Computed values

Formula; Symmetry; Functional; f-electron excitation energy to the unoccupied bands in the Hubbard-I approximation [eV]
Ba₂NpS₆; #119; GGA-PBEsol; 5.9
YbGa₄; #12; GGA-PBEsol; 0.9